Computed values

Crystal; Space group; Case; Method; Remark; Result
I-atom loss on electron ionization of gaseous SnOI (products: SnO⁺ + I + 2 e⁻); -; -; ωB97M-V//ωB97X-D3(BJ); not checked against measurements; thermochemical threshold energy at 0 K 10.20 eV
amorphous Ga-Zn oxide (Ga:Zn = 1:5); -; O atom (bonded to 4 Zn at 1.95 to 2.07 Å), defect-free, quenched sample 1; r²SCAN; "such values missed their lab check; a learned potential made the glass"; "quadrupole coupling C_Q of ¹⁷O -1.66 MHz; field-gradient asymmetry η 0.45"
α-CaF2; -; oxygen atom occupying a fluorine lattice site adjacent to a hydrogen interstitial (O_F–H_i), global-minimum configuration found for each charge state; DD-r2SCAN; "the supercell may bias an open shell's anisotropy; not checked against measurements"; "slope of the formation energy with tensile biaxial strain in the (001) plane (charge +1, Fermi level at the valence band top, minimum over orientations) -93 meV/%; slope of the formation energy with tensile biaxial strain in the (001) plane (charge +1, Fermi level at the valence band top, maximum over orientations) -18 meV/%; slope of the formation energy with tensile strain under uniaxial stress along [110] (charge +1, Fermi level at the valence band top, minimum over orientations) -61 meV/%; slope of the formation energy with tensile strain under uniaxial stress along [110] (charge +1, Fermi level at the valence band top, maximum over orientations) 18 meV/%"
ZrSiO4; I41/amd; vacancy of Si, in its lowest form at each charge; HSEsol; "the same atoms are lower as another defect; a doubtful state; the supercell may bias an open shell's anisotropy; not checked against measurements"; "lowest principal value of the elastic dipole (positive if it expands the crystal) (charge 0) -3.0 eV; middle principal value of the elastic dipole (positive if it expands the crystal) (charge 0) 6.7 eV; highest principal value of the elastic dipole (positive if it expands the crystal) (charge 0) 12.6 eV"
wet-etch step in which aqueous H3O⁺ breaks the Si-F bond of Si(SiH3)3-F (a model cluster for silicon previously etched with a halogen) by acid hydrolysis; -; 3 more waters included explicitly, 1 mol dm⁻³ etchant, proceeds directly with no adduct; PBE0-D3(BJ)/SMD//B3LYP-D4; "this method missed its lab check; the change with temperature is unreliable; a structure keeps a stray imaginary mode; rough, as its top isn't a saddle; probably too high, as the hydronium must stay beside the bond"; "log10 of the Eyring rate per bond in s⁻¹ (80 °C, 1 mol/L of etchant) -1.8; log10 of the Eyring rate per bond in s⁻¹ (160 °C, 1 mol/L of etchant) -0.8"
fluorinated bixbyite In2O3(111), with 3.4 F per nm²; -; reaction In* + 3 F* + 2 PMe3(g) → In vacancy + InF3(PMe3)2(g) at a top In atom (originally bonded to 3 O and 3 F), 1.78 nm² cell; RPBE//r2SCAN+rVV10; not checked against measurements; overall reaction energy per atom removed 1.94 eV
F/SiO2(0001) (α-quartz, F coverage 9.7 nm⁻²); -; etch step (*O)2SiF2 + COF2(g) → (*O)SiF3 + *OCOF (COF2 breaking the Si-O back bond), simulation cell of 1.44 nm²; HSE06-D3(BJ)//r2SCAN+rVV10 with a CCSD(T) cluster correction; r2SCAN+rVV10 missed its lab check on barriers; "activation barrier (from the adsorbed state) 2.54 eV; transition-state energy (relative to the separated reactants) 2.32 eV; reverse barrier 1.68 eV; overall barrier (largest rise from any state to a later one) 2.54 eV"
PF adsorbate on Ru(0001); -; -; r2SCAN+rVV10//rev-vdW-DF2; the same calculation in rev-vdW-DF2 missed its lab check; formation energy (against HF(g), PH3(g) and H2(g)) -2.92 eV
single Al atom on unsupported 1H-phase MoSe2 monolayer with a Mo vacancy and three of the Se atoms bonded to it also missing, cut from the upper face; -; at its adsorption site for approach from above; r2SCAN+rVV10; -; "Bader charge of Al 1.75 e; Hirshfeld moment of Al 0.05 μB; net spin moment 1 μB; shortest Al-Se distance 2.38 Å; shortest Al-Mo distance 2.67 Å"
BaPdAs2; Cmcm; r2SCAN-relaxed structure, c < a < b; HSE06 + Boltzmann transport with a constant mean free path; not checked against measurements; "transverse orbital magnetoresistance Δρ/ρ (averaged over three axes, with field times mean free path at 100 T nm) 2.7 %; transverse orbital magnetoresistance Δρ/ρ (averaged over three axes, with field times mean free path at 1000 T nm) 58 %; longitudinal orbital magnetoresistance Δρ/ρ (averaged over three axes, with field times mean free path at 100 T nm) 1.4 %; longitudinal orbital magnetoresistance Δρ/ρ (averaged over three axes, with field times mean free path at 1000 T nm) 24 %"
o-ZrO2 (Pca2₁, polar) with 1.56% of O sites vacant and uncompensated; -; (111)-oriented film, +2% biaxial strain, Zr32O63 supercell; r2SCAN+rVV10; -; "volume per cation site 34.62 Å³; mean polar displacement of the anions from their fluorite sites 0.272 Å; mean in-plane stress (positive if tensile) 6.2 GPa"
t-ZrO2 (110) slab in vacuum (P42/nmc, 2 cation layers); -; 2 O removed from each face of the 26 Å² slab cell with 2 F added for each one, indexed using cell edges of 3.6, 3.6 and 5.2 Å; r2SCAN+rVV10; "not checked against measurements; the film left that phase as it relaxed, and what it became depends on the search; the bare film was held to its symmetry"; energy change from the bare film (per O replaced by 2 F, taking up HF and giving off H2O, negative if favorable) -3.621 eV
rutile (TiO2); -; zinc atom occupying a titanium lattice site (ZnTi); r²SCAN; this charge state isn't settled; "distance from the Zn atom to its nearest neighbour, O (charge +1) 1.89 Å; displacement of the Zn atom from the lattice site (charge +1) 0.34 Å"
indium gallium oxide (amorphous, 2 In per 1 Ga); -; O atom (bonded to 1 In and 2 Ga at 1.84 to 2.23 Å), defect-free quenched configuration #2; HSE06 on r2SCAN geometries; "such values missed their lab check; a learned potential made the glass"; quadrupole coupling C_Q of ¹⁷O 6.18 MHz
fluorinated α-Al2O3(0001), with 15.3 bridging F per nm²; -; etch step *AlF3 + *O + HF(g) + H2O(g) → *AlF3-F + *O-H + H2O(g) (HF splitting its H-F bond over AlF3 and O, with H2O as the proton's relay), simulation cell of 1.37 nm²; HSE06-D3(BJ)//r2SCAN+rVV10; not checked against measurements; co-adsorption energy of both molecules before reaction (negative if bound) -0.67 eV
amorphous InGaZnO4; -; "In atom (neighbours O at 2.05, 2.11, 2.15, 2.17 and 2.20 Å; nearest metal Zn at 3.01 Å; 2.26 Å from the defect) at an O vacancy (charge +2; the missing O was bonded to 2 In, 1 Ga and 1 Zn; nearest metals In at 2.3 Å, In at 2.3 Å, Zn at 2.5 Å, Ga at 2.9 Å and Ga at 3.2 Å)"; HSE06 ΔSCF on r2SCAN geometries; "not checked against measurements; a learned potential made the glass; without the cell's charged background, about 0.2 eV higher per unit of positive charge"; core-level In 3d binding-energy shift (relative to its element's mean in the defect-free film) 0.51 eV
antipolar orthorhombic (Pbca) Hf0.5Zr0.5O2 with Ce on 6.25% of the cation sites; -; clamped to the polar phase's (111) plane at -1% biaxial strain, in its own lowest orientation, one quasi-random Hf15Zr15Ce2O64 cell; r²SCAN; not checked against measurements; "shortest edge of the pseudocubic cell 5.047 Å; middle edge of the pseudocubic cell 5.087 Å; longest edge of the pseudocubic cell 5.250 Å"
the reaction NbF* → Nb* + F* on Si-terminated NbSi2(10-12); -; -; RPBE//rev-vdW-DF2; "the saddle has no imaginary mode on a rigid slab; an earlier saddle may be higher; the top lies below the separated reactants or products"; activation barrier from the adsorbed reactant 0.89 eV
the aqueous cleavage of the Si-N bond of SiH2(NH2)-NHSiH3 (a cluster model of hydrogen-rich nitride or polysilazane) by HF; -; 3 further explicit waters, etchant at 1 mol/L, associative path; ωB97M-V/SMD//B3LYP-D4; this method missed its lab check; "Gibbs energy of the reactant complex relative to the separated reactants (25 °C) 10.9 kJ/mol; Gibbs energy of the first transition state relative to the separated reactants (Si-F forms, 25 °C) 16.2 kJ/mol; Gibbs energy of the first intermediate relative to the separated reactants (adduct, 25 °C) -43.5 kJ/mol; Gibbs energy of the second transition state relative to the separated reactants (Si-O forms and 2 H transfers, 25 °C) 21.6 kJ/mol; Gibbs energy of the second intermediate relative to the separated reactants (adduct, 25 °C) -46.0 kJ/mol; Gibbs energy of the product complex relative to the separated reactants (25 °C) -71.0 kJ/mol"
reaction RuCp2(g) → Ru(s) + 15/2 C(s) + 5/2 CH4(g); -; -; rev-vdW-DF2; this method missed its lab check, putting depositions too far uphill; "electronic reaction energy -4.58 eV; reaction free energy with each gas at 1 bar (200 °C) -5.44 eV; reaction free energy with each gas at 1 bar (300 °C) -5.60 eV; reaction free energy with each gas at 1 bar (400 °C) -5.75 eV"
an isolated pair of neutral Mo and Xe atoms; -; lowest electronic state found, head-on collision, by centre-of-mass energy; scalar-relativistic Hartree-Fock; not checked against measurements; "distance of closest approach (at 1 eV) 2.732 Å; distance of closest approach (at 3 eV) 2.334 Å; distance of closest approach (at 10 eV) 1.957 Å; distance of closest approach (at 30 eV) 1.620 Å; distance of closest approach (at 100 eV) 1.282 Å; distance of closest approach (at 300 eV) 0.989 Å"
amorphous In-Ga-Zn oxide (In:Ga:Zn = 2:1:1); -; "O atom (bonded to 3 In and 1 Ga; 3.43 Å from the defect) at interstitial H (charge +1; as a hydroxyl; nearest metals In at 2.5 Å, Ga at 2.7 Å, In at 2.7 Å, In at 2.8 Å and In at 3.1 Å)"; LAK on r2SCAN geometries; "such values missed their lab check; a learned potential made the glass"; quadrupole coupling C_Q of ¹⁷O -2.44 MHz
gas-phase reaction ZrBr(OMe)3 → ZrBr(OMe)2 + OMe; -; -; PBE0-D3(BJ); not checked against measurements; "bond dissociation enthalpy at 298 K 454.0 kJ/mol; reaction entropy at 298 K and 1 bar 175 J/(mol K)"
β-Ga2O3 (010), clean surface; -; ligand transfer O* + NbF5 → O-NbF4* + F*, which hands F to a top Ga atom (originally bonded to 3 O), surface area of 1.37 nm² per cell; r2SCAN+rVV10; "a ligand has nearly transferred in the adsorbed state; the surface is metastable, as it has a lower form"; zero-point correction to the adsorption energy before reaction 0.06 eV
clean Mo(110); -; "reaction MoOF4 → MoOF3* + F* at a full inhibitor layer of butanethiol (bound by BuSH → C4H9S* + ½ H2; 5.9 per nm²), A = 1.54 nm² per cell"; r2SCAN+rVV10; "not checked against measurements; the inhibitors move aside, over an unknown barrier"; reaction energy (from the separated reactants to the adsorbed products) -1.65 eV
adlayer of atomic F on Si-terminated IrSi(011) (axes b < a < c); -; in-plane cell area 1.57 nm²; rev-vdW-DF2; "not checked against measurements; the surface itself rearranges"; "mean formation energy per adsorbate (5.7 per nm², against F2(g)) -4.11 eV; mean formation energy per adsorbate (6.4 per nm², against F2(g)) -4.00 eV"
the reaction Al(CH3)2Cl* → Al(CH3)Cl* + CH3* on Ni(111); -; -; harmonic transition-state theory on r2SCAN+rVV10//rev-vdW-DF2; "the same calculation in rev-vdW-DF2 missed its lab check on barriers; a bond is so stretched that an adsorbate may be little more than its pieces; a pose with a barely broken bond is lower; it probably has a faster way to split"; "log10 of the forward rate constant in s⁻¹ (200 °C) 12.6; log10 of the forward rate constant in s⁻¹ (300 °C) 12.5; log10 of the forward rate constant in s⁻¹ (400 °C) 12.4"
(Mg, Si)-codoped w-Al0.75Sc0.25N with Mg on 2.08% and Si on 2.08% of cation sites; -; fully relaxed, single Al34Sc12SiMgN48 SQS, single domain; r2SCAN+rVV10; this method missed its lab check; "piezoelectric constant d33 14.0 pm/V; piezoelectric constant d31 -5.2 pm/V; piezoelectric constant d15 -2.7 pm/V; piezoelectric constant d33,f of a clamped film (along c) 8.64 pm/V"
parallel bilayer of Bi2Se3 on InSe in AbbA BcAbC stacking; -; anion positions in capital letters, lowest plane first, strained to remove the lattice mismatch; HSE06 on r2SCAN+rVV10 geometries; not checked against measurements; calculated band gap 1.3 eV
gaseous Ru(PhEt); -; PhEt: ethylbenzene; ωB97X-V; -; dipole moment 0.59 D
gas-phase dissociation SiF3(NHMe) → SiF3 + NHMe; -; -; ωB97M-V//ωB97X-D3(BJ); not checked against measurements; bond dissociation energy at 0 K 4.85 eV
the (321) twin boundary in β-Sn; -; -; GGA-PBEsol; "the same calculation in r2SCAN missed its lab check; the boundary is a wide layer; sensitive to the k-points"; grain boundary energy 0.271 J/m²